## Ni 3-atom cluster supported on TiN(111) with a complete F layer occupying the next layer of N sites, lowest form found, unreacted with the surface
RPBE results
remark: the same calculation in r2SCAN+rVV10 missed its lab check; rests on an intact structure that is metastable against reacting with the surface; an idealized termination
binding energy per atom against isolated adatoms (positive if bound): 0.86 eV
energy to detach one atom as an isolated adatom: 1.61 eV
energy per atom relative to the bulk metal: 2.46 eV
binding energy per atom against free atoms (positive if bound): 1.68 eV

## amorphous indium gallium zinc oxide with an atomic ratio of In:Ga:Zn = 3:2:1, O atom (bonded to 3 In at 2.08 to 2.16 Å), defect-free, quenched sample 3
r2SCAN with semicore states results
remark: such values missed their lab check; a learned potential made the glass
quadrupole coupling C_Q of ¹⁷O: 4.92 MHz